Simulation summary

Hf<sub>2</sub>Ti<sub>3</sub>Sn<sub>4</sub>N<sub>3</sub> [#160] by DFT-r2SCAN -> E<sub>f</sub> -0.99 eV/atom
AlRhBr<sub>2</sub>Cl<sub>4</sub> [#15] by r2SCAN+rVV10 -> E<sub>f</sub> -1.27 eV/atom
TaSi<sub>3</sub> [#21] by DFT-r2SCAN -> magnetic moment per atom 0.00 μB/atom
langasite-type Sr<sub>3</sub>Ga<sub>2</sub>Ge<sub>4</sub>O<sub>14</sub> by G0W0@r2SCAN (with r2SCAN's spin-orbit coupling added) -> minimum vertical band gap from one-shot GW with spin-orbit coupling 5.60 eV, computed ΔE<sub>g</sub> (direct minus fundamental, SOC-corrected G0W0) 0.17 eV
RaSmCdPSe<sub>2</sub> [#62] by r2SCAN+rVV10 -> shear modulus μ 29 GPa, Young's modulus 72 GPa
AgCr<sub>2</sub>F<sub>7</sub> [#62], (0 1 0) surface plane by DFT-r2SCAN -> γ<sub>surf</sub> 0.45 J/m2
Fe5B6 [Cmmm], (131) surface by DFT-r2SCAN -> r²SCAN adsorption energy of O -0.80 eV
BeGaAsTe [R3m] by r2SCAN+rVV10 -> shear modulus μ 44 GPa, Young's modulus 109 GPa
Zr8C5O4 [Immm], (001) surface by DFT-r2SCAN -> γ<sub>surf</sub> 1.45 J/m2
CaMg<sub>15</sub>O<sub>16</sub> [#47] by HSE06 (on a learned potential's structures, which DFT didn't relax again where its forces were small, with any size correction from that potential's own relaxations, and in HSE06's lattice) -> HSE06 migration barrier of interstitial H along the lowest-energy path 0.28 eV
NaGdCd<sub>10</sub>O<sub>8</sub>S<sub>4</sub> [#1] by HSEsol -> density 5.87 g cm⁻³, E<sub>hull</sub> (compound itself excluded from the hull) 161 meV/atom
LiBaCuSnS<sub>4</sub> [#82], face: (0 0 1) by r2SCAN+rVV10 (remark: with most of the surface rearranged) -> area fraction of {001} facets in the Wulff shape 15 %
Ag<sub>2</sub>Ru<sub>2</sub>O<sub>7</sub> [#227] by r2SCAN+U -> atomic volume 11.7 A^3/atom
Ti2TcFe [P4/mmm], (211) surface by DFT-r2SCAN -> WF 3.82 eV
tetragonal Na<sub>3</sub>SbS<sub>4</sub> by DFT-r2SCAN -> E<sub>f</sub> -0.94 eV/atom
Zn<sub>5</sub>Re<sub>2</sub>N<sub>8</sub> [#81] by DFT-HSE06 -> computed smallest valence-to-conduction band separation at the same k-point 2.46 eV, density 6.93 g cm⁻³
Co<sub>9</sub>Ge<sub>2</sub>Si [#71] by DFT-r2SCAN -> atomic volume 11.1 A^3/atom
ScGa2Al [P-3m1] by DFT-r2SCAN -> shear modulus μ 59 GPa, Young's modulus 145 GPa
CoSbTe [#14] by DFT-r2SCAN -> shear modulus μ 71 GPa, Young's modulus 173 GPa
InSe [Pnnm] by DFT-HSE06 -> computed band gap 1.25 eV; vs experiment: InSe (γ): band gap 1.25 eV (direct, bulk)
Co<sub>2</sub>Zn [#63] by DFT-r2SCAN -> magnetic moment per atom 1.15 μB/atom
LiAlSn2F12 [P-1] by DFT-r2SCAN -> single-particle level of the hole polaron measured from the VBM 4.50 eV, hole self-trapping energy 1.70 eV
CeZnV<sub>2</sub>O<sub>8</sub> [#12], (1 1 -2) surface plane by DFT-r2SCAN -> γ<sub>surf</sub> 0.44 J/m2
Dy<sub>3</sub>CdO<sub>2</sub>(BH<sub>4</sub>)<sub>2</sub>Br<sub>4</sub>F [#143] by r2SCAN+rVV10 -> atomic volume 14.5 A^3/atom